Computed values

N2 adsorbed on Si-terminated MnP-type RhSi(011) (axes b < a < c); r2SCAN+rVV10//rev-vdW-DF2 (remark: the same calculation in rev-vdW-DF2 missed its lab check); energy of adsorption (negative = exothermic) -0.13 eV; formation energy referenced to gas-phase NH$_3$ and H$_2$ 1.86 eV
PH$_3$ on mono-F-terminated Si(100)-(2×1), both dimer atoms carrying one F each, adsorbed without dissociation, 0.85/nm²; r2SCAN+rVV10 (remark: not checked against measurements); adsorption energy, defined as E(adsorbate/surface) − E(surface) − E(free adsorbate) -0.34 eV